DFT results

MnBa2TeO6 (No. 225), (100) slab, terminated by a half-occupied layer of Ba over O by r2SCAN+U → atom-projected moment m of the Mn atoms closest to the surface 4.04 μB
alpha-Ga5Fe6, (11-1) slab, terminated by a half-occupied layer of Fe over Ga by DFT (r2SCAN) → atom-projected moment m of the Fe atoms closest to the surface 3.03 μB
NiEuSi2 (No. 63), (110) slab, terminated by Eu over Si by DFT (r2SCAN) → atom-projected moment m of the Eu atoms closest to the surface 6.80 μB
Y2FeCrO6 (P21/c), (111) surface, ending in O over 3 O by r2SCAN+U → atom-projected moment m of the Cr atoms closest to the surface 2.25 μB, atom-projected moment m of the Fe atoms closest to the surface 3.75 μB
6H-MoCr2Ba3O9, (11-20) slab, terminated by 2 O over O by r2SCAN+U → atom-projected moment m of the Cr atoms closest to the surface 2.22 μB
SnFeAg2Se4 (No. 31), (110) slab, terminated by Sn over Se by r2SCAN+rVV10 → atom-projected moment m of the Fe atoms closest to the surface 3.54 μB
chromium nitride (No. 71), (011) slab, terminated by a half-occupied layer of Cr over N by DFT (r2SCAN) → atom-projected moment m of the Cr atoms closest to the surface 1.94 μB
Co2LaGe2 (No. 139), (103) slab, terminated by Co over Ge by DFT (r2SCAN) → atom-projected moment m of the Co atoms closest to the surface 1.71 μB
W4Gd2O15 (No. 14), (001) slab, terminated by O over Gd and O by DFT (r2SCAN) → atom-projected moment m of the Gd atoms closest to the surface 6.76 μB
PtFe3N (No. 221), (110) slab, terminated by a half-occupied layer of Fe over FePtN by DFT (r2SCAN) → atom-projected moment m of the Fe atoms closest to the surface 2.96 μB, atom-projected moment m of the Pt atoms closest to the surface 0.48 μB
Cr2FeTe4 (No. 12), (100) slab, terminated by a half-occupied layer of Cr over 2 Te by DFT (r2SCAN) → atom-projected moment m of the Cr atoms closest to the surface 3.32 μB, atom-projected moment m of the Fe atoms closest to the surface 3.22 μB
Tb3MnB7 (Cmcm), (100) surface, ending in Tb3MnB7 over Tb3MnB7 by DFT (r2SCAN) (remark: 4f moments left out) → atom-projected moment m of the Mn atoms closest to the surface 2.97 μB
MnCrAs (No. 129), (001) slab, terminated by Mn over As by DFT (r2SCAN) → atom-projected moment m of the Mn atoms closest to the surface 4.20 μB, atom-projected moment m of the Cr atoms closest to the surface 3.13 μB
perovskite RuYO3, (001) slab, terminated by 2 O over O by DFT (r2SCAN) → atom-projected moment m of the Ru atoms closest to the surface 1.42 μB
Pd2V (No. 71), (001) slab, terminated by Pd over V by DFT (r2SCAN) → atom-projected moment m of the V atoms closest to the surface 1.82 μB
CuFeSb (No. 129), (101) slab, terminated by Cu over Fe by DFT (r2SCAN) → atom-projected moment m of the Fe atoms closest to the surface 2.83 μB
RuZnO4 (No. 13), (110) slab, terminated by 2 O over ZnRu by DFT (r2SCAN) → atom-projected moment m of the Ru atoms closest to the surface 0.37 μB
A15 IrTi3, (100) slab, terminated by a half-occupied layer of Ti2Ir over Ti by DFT (r2SCAN) → atom-projected moment m of the Ti atoms closest to the surface 0.07 μB
VTaO4 (No. 13), (111) slab, terminated by O over O and O by r2SCAN+U → atom-projected moment m of the V atoms closest to the surface 1.49 μB
Gd2WO6 (P212121), (120) surface, ending in half a plane of O over half a plane of O and O by DFT (r2SCAN) → atom-projected moment m of the Gd atoms closest to the surface 6.81 μB
CuDyEuS3 (No. 62), (100) slab, terminated by S over Dy and S by DFT (r2SCAN) (remark: 4f moments left out) → atom-projected moment m of the Eu atoms closest to the surface 6.82 μB
AuGdBaSe3 (No. 63), (011) slab, terminated by Au over Se by r2SCAN+rVV10 → atom-projected moment m of the Gd atoms closest to the surface 6.99 μB
Ga2Co3Mn (No. 65), (001) slab, terminated by a half-occupied layer of MnGa2 over 3 Co by DFT (r2SCAN) → atom-projected moment m of the Mn atoms closest to the surface 3.76 μB
PdCrTeO6 (P42nm), (110) surface, ending in 2 O over O by DFT (r2SCAN) → atom-projected moment m of the Pd atoms closest to the surface 0.15 μB